Simulation summary

crystal	symmetry	system	functional	remark	result
the reaction Ta(CH3O)3(NH3)* → Ta(CH3O)2(NH3)* + CH3O* on N-terminated ε-TaN(10-11)	-	-	r2SCAN+rVV10//rev-vdW-DF2	this method puts whole depositions too far uphill	reaction energy (each species adsorbed separately) -0.61 eV
one Na atom on unsupported monolayer h-BN with a di-vacancy defect	-	where it lands, in a periodic sheet of 70 atoms	HSE06+rVV10 on r2SCAN+rVV10 geometries	-	highest filled level relative to the vacuum (on the atom's side) -5.58 eV; lowest empty level relative to the vacuum (on the atom's side) -3.01 eV
H3PO4 attack on a Ge(OH)3-OSi(OH)3 cluster representing oxidized SiGe with Ge–O bond rupture in aqueous medium	-	3 further explicit waters, etchant at 1 mol/L, associative path	ωB97M-V/SMD//B3LYP-D4	this method missed its lab check	electronic energy of the product complex relative to the separated reactants -63.8 kJ/mol
a-InGaZnO (In:Ga:Zn = 1:3:6)	-	O atom (neighbours Zn at 1.86 Å (which has 4 O), Zn at 1.90 Å (4 O), Zn at 1.92 Å (4 O)), defect-free, quenched sample 1	HSE06 ΔSCF on r2SCAN geometries	not checked against measurements; a learned potential made the glass	core-level O 1s binding-energy shift (relative to its element's mean in the defect-free film) -0.75 eV
the reaction AlH3I* + ScI2* → AlH2I* + ScHI2* on Al/Sc-terminated Al3Sc(111)	-	-	rev-vdW-DF2	the barrier may be too low, as DFT didn't follow the whole path	Al-H distance in the transition state (breaking bond) 2.28 Å; H-Sc distance in the transition state (forming bond) 2.77 Å; magnitude of the transition state's imaginary frequency (rigid slab) 373 cm-1; net Bader charge on the adsorbate in the transition state -1.06 e
B4C	Cm	Si interstitial	HSE06	a lower state may be missing; the guest may have taken a host atom's site; this method missed its lab check	lowest stable charge -2 e
freestanding anatase-phase (I41/amd) TiO2 nanosheet with (101) faces and 4 cation layers	-	2×1 cell, with 1 NH3 taken up on each face per 39 Å² cell	r2SCAN+rVV10	not checked against measurements; sensitive to the arrangement of H	magnitude of the difference between its faces' vacuum levels 0.03 eV; change in ionisation energy from the bare film (from the bulk band edge, mean of both faces) -1.97 eV
a-SiO_x with x = 1.5 (simulation cell: Si44O66)	-	reaction Si-O + HF → Si-F + H-O of one molecule with one Si-O bond, at one 1.66 Å bond picked for a low transition state, with the attacked Si bonded to 3 O and 1 Si, and the leaving O to 2 Si at an angle of 121° to the bond	PBE0-D3(BJ) on r2SCAN+rVV10 geometries	the glass is a bond-switching model; the highest of 2 saddles	calculated gap of the cell at Γ (at the transition state) 4.57 eV
reaction Ti(CH3NCH2)(N(CH3)2)2(Cp)* → Ti(N(CH3)2)2(Cp)* + CH3NCH2* on Al-terminated γ-TiAl(110)	-	-	optB88-vdW//rev-vdW-DF2	the same calculation in rev-vdW-DF2 missed its lab check; the program warned about an electronic state	activation barrier from the adsorbed reactant 0.41 eV
polar orthorhombic (Pca21) Hf0.5Zr0.5O2 with La on 6.25% of the cation sites, Al on 6.25% of the cation sites and compensating vacancies on 3.12% of the O sites	-	stress-free, one quasi-random Hf14Zr14La2Al2O62 cell, lowest unconstrained path found for polarization reversal in 32 formula units	r2SCAN+rVV10	the polar phase is strongly distorted	volume per cation site (at the transition state) 33.99 Å³; calculated band gap (at the transition state) 4.1 eV
La in place of Zr paired with a vacancy of O at the 180° domain wall on (100) in polar orthorhombic (Pca21) ZrO2	-	with the tetragonal pattern reversed and the polar layers in register, charge +1, defect at (0, 0, 0) and (0.25, -0.25, -0.25) of the non-polar parent's cell, 3-fold O site, one defect per 51 Å² of wall, wall moving with oxygen crossing the cation plane	r2SCAN on r2SCAN+rVV10 geometries	not checked against measurements; the wall slides freely from some places; uncorrected for its images' field, which can attract the wall	highest overall climb for the wall to pass the defect (easier direction) 0.995 eV; highest overall climb for the wall to pass the defect (harder direction) 1.232 eV
amorphous InGaZnO4 (cooled at 270 K/ps)	-	Zn atom (bonded to 4 O; 3.60 Å from the defect) at interstitial H (charge -1; as a hydroxyl; nearest metals Zn at 2.4 Å, Zn at 2.5 Å, In at 2.7 Å, In at 2.8 Å and Ga at 3.2 Å)	HSE06 on r2SCAN geometries	such values missed their lab check; a learned potential made the glass; metals trap two of the electrons, and in HSE06 such forms are almost never as stable as charge +1	quadrupole coupling C_Q of ⁶⁷Zn -31.3 MHz